Calculated properties

compound & space group & case & theory & remark & Cl–Na bond length at the defect (64-site supercell, single k-point) [Å] \\
\hline
zincblende CdTe & F$\bar{4}$3m & Cl-Na pair (Cl$_\text{Te}$–Na$_\text{Cd}$), charge 0, C3v symmetry & RPBE at r2SCAN's lattice & the cell may be too small & 2.656 \\